Calculated properties

SnZr₂ [I4/mcm], neutral point defect V_Sn, Zr-rich environment, 24 atoms per supercell
functional: DFT (LDA)
remark: doubtful: it includes the strain energy of another functional's geometry
formation energy E_f: 2.01 eV

ordered HfSe₀.₅Te₁.₅ [P3̄m1], neutral point defect Liᵢ, 36-atom supercell, elemental reference states
functional: SCAN+rVV10
formation energy E_f: -1.44 eV